Computed values

Q: What does r²SCAN give for Hf$_2$Fe$_3$Ru (space group P6$_3$/mmc)?
A: The net magnetization is 0.80 T and the degree of spin polarisation at the Fermi energy is -18 %.

Q: What does r²SCAN give for Am$_2$O$_2$I (space group C2/m)?
A: The net magnetization is 1.34 T and the degree of spin polarisation at the Fermi energy is 100 %.

Task: estimate the r2SCAN+U result for Ag$_7$MnF$_{12}$ (space group P-1).
Answer: net magnetization 0.085 T and degree of spin polarisation at the Fermi energy 95 %

Q: What does r²SCAN give for Cu$_6$ZnO$_8$ (space group Fm-3m)?
A: The net magnetization is 0.12 T and the degree of spin polarisation at the Fermi energy is 51 %.

Q: What does r²SCAN give for Ni$_5$MnSe$_8$ (space group F-43m)?
A: The net magnetization is 0.099 T and the degree of spin polarisation at the Fermi energy is -54 %.

Task: estimate the r²SCAN result for Zr$_3$Co$_8$Pt (space group R3m).
Answer: net magnetization 0.75 T and degree of spin polarisation at the Fermi energy -36 %

Q: What does r²SCAN give for HfFeSi (space group Pnma)?
A: The net magnetization is 0.52 T and the degree of spin polarisation at the Fermi energy is -70 %.

Q: What does r²SCAN give for Zr$_6$Mn$_7$ (space group C2/m)?
A: The net magnetization is 0.34 T and the degree of spin polarisation at the Fermi energy is -10 %.

Task: estimate the r²SCAN result for Nb4Co2C (space group Fd-3m).
Answer: net magnetization 0.42 T and degree of spin polarisation at the Fermi energy -40 %

Task: estimate the r²SCAN result for LaY$_2$Sn (space group P4/mmm).
Answer: net magnetization 0.15 T and degree of spin polarisation at the Fermi energy -5 %

Q: What does r²SCAN give for Nb3CrMn8 (space group Cm)?
A: The net magnetization is 0.59 T and the degree of spin polarisation at the Fermi energy is 16 %.

Q: What does r²SCAN give for NaCuGaF$_6$ (space group P-31c)?
A: The net magnetization is 0.10 T.

Q: What does r2SCAN+U give for RbMgTiF6 (space group Imma)?
A: The net magnetization is 0.084 T.

Q: What does r²SCAN give for Fe$_6$Pd$_{12}$Cu (space group R-3)?
A: The net magnetization is 1.01 T and the degree of spin polarisation at the Fermi energy is -54 %.

Task: estimate the r²SCAN result for Ba2LaAu (space group P4mm).
Answer: net magnetization 0.044 T and degree of spin polarisation at the Fermi energy 4 %

Task: estimate the r²SCAN result for CaNiRh2B (space group P4/mmm).
Answer: net magnetization 0.12 T and degree of spin polarisation at the Fermi energy -74 %